First-principles data

We ran DFT-HSE06 on PbCd3SeS3 (Cm) (remark: doubtful: it includes the strain energy of another functional's geometry) and found that its energy of mixing from PbCd3Se4 and PbCd3S4 in the I-42m structure is -0.725 meV/atom.